Computed values

Compound & Symmetry & Case & Method & Remark & Result & expt. \\
\hline
WZnN₂ & P6₃mc & P = 20 GPa & r²SCAN & - & unit cell dimension a 2.854 Å; length of lattice vector c 11.29 Å; density 11.55 g/cm3; average distance from each atom to its closest neighbor 1.947 Å; minimum first-shell coordination distance d_min of W 2.048 Å; maximum first-shell bond length around tungsten 2.124 Å & - \\
NaPdTl2F6 & I4/mmm & - & PBEsol+DMFT & - & largest long-lived d-shell local moment in the paramagnetic state 1.673 μ_B; largest unscreened (instantaneous) d-shell local moment 1.749 μ_B; ratio of the quasiparticle effective mass to the band mass 1.002 & - \\
TiGe₂ & I4/mmm & - & r²SCAN & - & density 6.655 g/cm3; average distance from each atom to its closest neighbor 2.753 Å; unit cell dimension a 3.362 Å; length of lattice vector c 8.528 Å; mean bond length between the Ti site and its 10 nearest neighbours 2.778 Å & TiGe2 (TiSi2 type, Fddd): density = 6.69 g/cm³ (X-ray) \\
Fe₂LaSi & P6₃/mmc & - & WC & - & net spin moment 0.66 Bohr magnetons per atom & - \\
LaCaN & P4/nmm & - & optB88-vdW & - & formation enthalpy -0.96 eV atom⁻¹ & - \\
SrCaY4O8 & F-43m & - & r²SCAN & - & harmonic mean of the directional hole effective masses 1.618 m₀; G_H 44.43 GPa; Young's modulus (Voigt–Reuss–Hill average) 118.5 GPa; c11 157.9 GPa; c12 98.84 GPa & - \\
alpha-V₂Zn₂O₇ & - & lattice parameters set to Ni₂V₂O₇ values & HSE & - & theoretical E_g (direct) 4.114 eV; harmonic mean of the directional hole effective masses 1.960 m₀ & - \\
RuZrSi & P6̄2m & applied [11̄00]–[0001] shear of +2.4% & r²SCAN & - & reflectance at 589 nm 53.98 %; RI at 589 nm 4.277; extinction coefficient k at 589 nm 3.054; RI at 193 nm 1.771; extinction coefficient k at 193 nm 1.801 & - \\
LiCa & Pm3̄m & - & rSCAN & - & theoretical band gap 0.00 eV & - \\
Ga₂InBP₄ & P4̄m2 & - & GGA-PBEsol & - & harmonic mean of the directional hole effective masses 0.221 m₀ & - \\
SnCd₂S₃ & P3̄m1 & - & RPA@r²SCAN & doubtful: it includes the strain energy of another functional's geometry & formation enthalpy -0.67 eV atom⁻¹ & - \\
Zn₃MgS₃Te & P3m1 & - & HSE & - & theoretical E_g (direct) 1.324 eV & - \\
AlCuCo₃Ti & Amm2 & - & EAM (force field) & - & volume per atom 12.9 Å³/atom & - \\
thortveitite-type In₂Ge₂O₇ & - & -3.6% isotropic strain within the (100) plane & PBE0-1/3 & - & theoretical E_g (direct) 5.579 eV & unstrained In2Ge2O7 (C2/m): band gap = 4.43 eV \\
CuAu₃ & Pmmn & - & WC & - & formation enthalpy -0.01 eV atom⁻¹ & CuAu3 (phase not stated): formation enthalpy = -16.1 kJ/mol, or -0.0417 eV/atom (298 K) \\
IrCoRhAl4 & Amm2 & -1% biaxial strain in the (001) plane & r²SCAN & - & volume per atom 13.9 Å³/atom & - \\